LiRb2As [No. 63] by r2SCAN+rVV10 shifted to the HSE06 gap → calculated onset energy in excess of the band gap Eg 0.30 eV, lowest photon energy with direct absorption coefficient α_dir ≥ 10 μm⁻¹ 2.40 eV, direct optical absorption coefficient α at λ = 589 nm 6.2 per μm, maximum theoretical PV efficiency for a 0.5-micrometer-thick absorber (direct absorption only) 23.5 %
SnBaOTe [No. 62] by r2SCAN+rVV10 shifted to the HSE06 gap → calculated onset energy in excess of the band gap Eg 0.06 eV, lowest photon energy with direct absorption coefficient α_dir ≥ 10 μm⁻¹ 2.07 eV, maximum theoretical PV efficiency for a 0.5-micrometer-thick absorber (direct absorption only) 29.4 %
Y2CS [P63/mmc] by r2SCAN shifted to the HSE06 gap → calculated onset energy in excess of the band gap Eg 0.31 eV, lowest photon energy with direct absorption coefficient α_dir ≥ 10 μm⁻¹ 1.21 eV, direct optical absorption coefficient α at λ = 589 nm 19 per μm, maximum theoretical PV efficiency for a 0.5-micrometer-thick absorber (direct absorption only) 17.8 %
PaOCl [No. 166] by r2SCAN+rVV10 shifted to the HSE06 gap → calculated onset energy in excess of the band gap Eg 0.06 eV, lowest photon energy with direct absorption coefficient α_dir ≥ 10 μm⁻¹ 1.30 eV, direct optical absorption coefficient α at λ = 589 nm 42 per μm, maximum theoretical PV efficiency for a 0.5-micrometer-thick absorber (direct absorption only) 31.2 %
VTl2KSe4 [No. 121] by r2SCAN+rVV10 shifted to the HSE06 gap → calculated onset energy in excess of the band gap Eg 0.05 eV, lowest photon energy with direct absorption coefficient α_dir ≥ 10 μm⁻¹ 2.44 eV, direct optical absorption coefficient α at λ = 589 nm 0.00 per μm, maximum theoretical PV efficiency for a 0.5-micrometer-thick absorber (direct absorption only) 17.7 %
Sn2CaSe3 [No. 71] by r2SCAN+rVV10 shifted to the HSE06 gap → calculated onset energy in excess of the band gap Eg 0.24 eV, lowest photon energy with direct absorption coefficient α_dir ≥ 10 μm⁻¹ 1.36 eV, direct optical absorption coefficient α at λ = 589 nm 31 per μm, maximum theoretical PV efficiency for a 0.5-micrometer-thick absorber (direct absorption only) 20.9 %
C15H10ClNO4S [No. 2] by r2SCAN+rVV10 shifted to the HSE06 gap → calculated onset energy in excess of the band gap Eg 0.11 eV, lowest photon energy with direct absorption coefficient α_dir ≥ 10 μm⁻¹ 2.80 eV, direct optical absorption coefficient α at λ = 589 nm 0.00 per μm, maximum theoretical PV efficiency for a 0.5-micrometer-thick absorber (direct absorption only) 7.0 %
CuMgBr4 [C2/m] by r2SCAN+rVV10 shifted to the HSE06 gap → calculated onset energy in excess of the band gap Eg 0.18 eV, lowest photon energy with direct absorption coefficient α_dir ≥ 10 μm⁻¹ 1.84 eV, maximum theoretical PV efficiency for a 0.5-micrometer-thick absorber (direct absorption only) 26.0 %
K3HgF7 [Cm] by r2SCAN shifted to the HSE06 gap → calculated onset energy in excess of the band gap Eg 0.10 eV, lowest photon energy with direct absorption coefficient α_dir ≥ 10 μm⁻¹ 1.47 eV, direct optical absorption coefficient α at λ = 589 nm 0.00 per μm, maximum theoretical PV efficiency for a 0.5-micrometer-thick absorber (direct absorption only) 21.3 %
Al2MgTe4 [No. 111] by r2SCAN+rVV10 shifted to the HSE06 gap → calculated onset energy in excess of the band gap Eg 0.16 eV, lowest photon energy with direct absorption coefficient α_dir ≥ 10 μm⁻¹ 3.43 eV, direct optical absorption coefficient α at λ = 589 nm 0.00 per μm, maximum theoretical PV efficiency for a 0.5-micrometer-thick absorber (direct absorption only) 11.7 %
Ti2LiN3 [No. 71] by r2SCAN shifted to the HSE06 gap → calculated onset energy in excess of the band gap Eg 0.85 eV, lowest photon energy with direct absorption coefficient α_dir ≥ 10 μm⁻¹ 2.15 eV, direct optical absorption coefficient α at λ = 589 nm 8.6 per μm, maximum theoretical PV efficiency for a 0.5-micrometer-thick absorber (direct absorption only) 11.6 %
OsRbBr6 [No. 166] by r2SCAN+rVV10 shifted to the HSE06 gap → calculated onset energy in excess of the band gap Eg 0.23 eV, lowest photon energy with direct absorption coefficient α_dir ≥ 10 μm⁻¹ 1.81 eV, direct optical absorption coefficient α at λ = 589 nm 32 per μm, maximum theoretical PV efficiency for a 0.5-micrometer-thick absorber (direct absorption only) 25.6 %
LaPb2NaSe4 [No. 10] by r2SCAN shifted to the HSE06 gap with spin–orbit coupling → calculated onset energy in excess of the band gap Eg 0.25 eV, lowest photon energy with direct absorption coefficient α_dir ≥ 10 μm⁻¹ 2.48 eV, direct optical absorption coefficient α at λ = 589 nm 4.0 per μm, maximum theoretical PV efficiency for a 0.5-micrometer-thick absorber (direct absorption only) 24.3 %
CdCuAgSiTe4 [No. 82] by r2SCAN+rVV10 shifted to the HSE06 gap → calculated onset energy in excess of the band gap Eg 0.06 eV, lowest photon energy with direct absorption coefficient α_dir ≥ 10 μm⁻¹ 2.03 eV, direct optical absorption coefficient α at λ = 589 nm 12 per μm, maximum theoretical PV efficiency for a 0.5-micrometer-thick absorber (direct absorption only) 30.9 %
K3InSb2 [Ibam] by r2SCAN+rVV10 shifted to the HSE06 gap → calculated onset energy in excess of the band gap Eg 0.06 eV, lowest photon energy with direct absorption coefficient α_dir ≥ 10 μm⁻¹ 1.71 eV, direct optical absorption coefficient α at λ = 589 nm 13 per μm, maximum theoretical PV efficiency for a 0.5-micrometer-thick absorber (direct absorption only) 30.7 %
Pb4As2S6ICl [Pmn21] by r2SCAN shifted to the HSE06 gap with spin–orbit coupling → calculated onset energy in excess of the band gap Eg 0.12 eV, lowest photon energy with direct absorption coefficient α_dir ≥ 10 μm⁻¹ 2.74 eV, direct optical absorption coefficient α at λ = 589 nm 0.00 per μm, maximum theoretical PV efficiency for a 0.5-micrometer-thick absorber (direct absorption only) 15.6 %
MoSn2F8 [No. 2] by r2SCAN+U+rVV10 shifted to the HSE06 gap → calculated onset energy in excess of the band gap Eg 0.20 eV, lowest photon energy with direct absorption coefficient α_dir ≥ 10 μm⁻¹ 4.66 eV, direct optical absorption coefficient α at λ = 589 nm 0.00 per μm, maximum theoretical PV efficiency for a 0.5-micrometer-thick absorber (direct absorption only) 9.8 %
BiTlRb2 [No. 11] by r2SCAN shifted to the HSE06 gap with spin–orbit coupling → calculated onset energy in excess of the band gap Eg 0.01 eV, lowest photon energy with direct absorption coefficient α_dir ≥ 10 μm⁻¹ 1.11 eV, direct optical absorption coefficient α at λ = 589 nm 31 per μm, maximum theoretical PV efficiency for a 0.5-micrometer-thick absorber (direct absorption only) 5.2 %
LaP2 [P21/c] by r2SCAN shifted to the HSE06 gap → calculated onset energy in excess of the band gap Eg 1.16 eV, lowest photon energy with direct absorption coefficient α_dir ≥ 10 μm⁻¹ 1.64 eV, direct optical absorption coefficient α at λ = 589 nm 26 per μm, maximum theoretical PV efficiency for a 0.5-micrometer-thick absorber (direct absorption only) 1.2 %
K4OIBr [I4mm] by r2SCAN+rVV10 shifted to the HSE06 gap → calculated onset energy in excess of the band gap Eg 0.43 eV, lowest photon energy with direct absorption coefficient α_dir ≥ 10 μm⁻¹ 5.59 eV, direct optical absorption coefficient α at λ = 589 nm 0.00 per μm, maximum theoretical PV efficiency for a 0.5-micrometer-thick absorber (direct absorption only) 9.1 %
Ir2AlBa4O10 [No. 36] by r2SCAN shifted to the HSE06 gap → calculated onset energy in excess of the band gap Eg 0.02 eV, lowest photon energy with direct absorption coefficient α_dir ≥ 10 μm⁻¹ 1.32 eV, maximum theoretical PV efficiency for a 0.5-micrometer-thick absorber (direct absorption only) 32.4 %
Pb4GeTe5 [No. 79] by r2SCAN+rVV10 shifted to the HSE06 gap → calculated onset energy in excess of the band gap Eg 0.10 eV, lowest photon energy with direct absorption coefficient α_dir ≥ 10 μm⁻¹ 1.56 eV, direct optical absorption coefficient α at λ = 589 nm 89 per μm, maximum theoretical PV efficiency for a 0.5-micrometer-thick absorber (direct absorption only) 30.5 %
SnAlCuS4 [No. 74] by r2SCAN shifted to the HSE06 gap → calculated onset energy in excess of the band gap Eg 0.10 eV, lowest photon energy with direct absorption coefficient α_dir ≥ 10 μm⁻¹ 2.37 eV, direct optical absorption coefficient α at λ = 589 nm 4.1 per μm, maximum theoretical PV efficiency for a 0.5-micrometer-thick absorber (direct absorption only) 28.1 %
BiBaS2F [No. 129] by r2SCAN+rVV10 shifted to the HSE06 gap → calculated onset energy in excess of the band gap Eg 0.01 eV, lowest photon energy with direct absorption coefficient α_dir ≥ 10 μm⁻¹ 1.81 eV, maximum theoretical PV efficiency for a 0.5-micrometer-thick absorber (direct absorption only) 33.1 %
C13H14CuN4O2S [No. 2] by r2SCAN+rVV10 shifted to the HSE06 gap → calculated onset energy in excess of the band gap Eg 0.24 eV, lowest photon energy with direct absorption coefficient α_dir ≥ 10 μm⁻¹ 2.87 eV, direct optical absorption coefficient α at λ = 589 nm 0.00 per μm, maximum theoretical PV efficiency for a 0.5-micrometer-thick absorber (direct absorption only) 13.7 %
KClF [No. 139] by r2SCAN shifted to the HSE06 gap → calculated onset energy in excess of the band gap Eg 0.66 eV, lowest photon energy with direct absorption coefficient α_dir ≥ 10 μm⁻¹ 5.09 eV, direct optical absorption coefficient α at λ = 589 nm 0.00 per μm, maximum theoretical PV efficiency for a 0.5-micrometer-thick absorber (direct absorption only) 0.0 %
GaBaSiH [No. 156] by r2SCAN shifted to the HSE06 gap → calculated onset energy in excess of the band gap Eg 0.54 eV, lowest photon energy with direct absorption coefficient α_dir ≥ 10 μm⁻¹ 1.70 eV, direct optical absorption coefficient α at λ = 589 nm 25 per μm, maximum theoretical PV efficiency for a 0.5-micrometer-thick absorber (direct absorption only) 17.6 %
ReRb2I2Br4 [No. 87] by r2SCAN+rVV10 shifted to the HSE06 gap → calculated onset energy in excess of the band gap Eg 0.14 eV, lowest photon energy with direct absorption coefficient α_dir ≥ 10 μm⁻¹ 2.90 eV, direct optical absorption coefficient α at λ = 589 nm 0.00 per μm, maximum theoretical PV efficiency for a 0.5-micrometer-thick absorber (direct absorption only) 6.3 %
GaIn3Na2Br6 [No. 12] by r2SCAN+rVV10 shifted to the HSE06 gap → calculated onset energy in excess of the band gap Eg 0.15 eV, lowest photon energy with direct absorption coefficient α_dir ≥ 10 μm⁻¹ 3.30 eV, direct optical absorption coefficient α at λ = 589 nm 0.00 per μm, maximum theoretical PV efficiency for a 0.5-micrometer-thick absorber (direct absorption only) 15.7 %
TlKO2 [No. 166] by r2SCAN shifted to the HSE06 gap → calculated onset energy in excess of the band gap Eg 0.61 eV, lowest photon energy with direct absorption coefficient α_dir ≥ 10 μm⁻¹ 3.28 eV, direct optical absorption coefficient α at λ = 589 nm 0.00 per μm, maximum theoretical PV efficiency for a 0.5-micrometer-thick absorber (direct absorption only) 9.6 %
Ba4GeI4 [C2/m] by r2SCAN+rVV10 shifted to the HSE06 gap → calculated onset energy in excess of the band gap Eg 0.08 eV, lowest photon energy with direct absorption coefficient α_dir ≥ 10 μm⁻¹ 1.52 eV, direct optical absorption coefficient α at λ = 589 nm 14 per μm, maximum theoretical PV efficiency for a 0.5-micrometer-thick absorber (direct absorption only) 23.2 %
Zn3LaAs3 [No. 194] by r2SCAN shifted to the HSE06 gap → calculated onset energy in excess of the band gap Eg 0.88 eV, lowest photon energy with direct absorption coefficient α_dir ≥ 10 μm⁻¹ 2.04 eV, direct optical absorption coefficient α at λ = 589 nm 12 per μm, maximum theoretical PV efficiency for a 0.5-micrometer-thick absorber (direct absorption only) 8.2 %